First-principles data

| formula | symmetry | method | electrons per atom (filled shells, C 2p) | band centre from the valence band top (filled shells, C 2p) [eV] | electrons per atom (filled shells, O 2p) | band centre from the valence band top (filled shells, O 2p) [eV] | electrons per atom (filled shells, Br 4p) | band centre from the valence band top (filled shells, Br 4p) [eV] |
|---|---|---|---|---|---|---|---|---|
| C13H13BrCuN2O2 | P-1 | r²SCAN+rVV10 | 2.7 | -5.36 | 4.7 | -3.87 | 5.6 | -1.53 |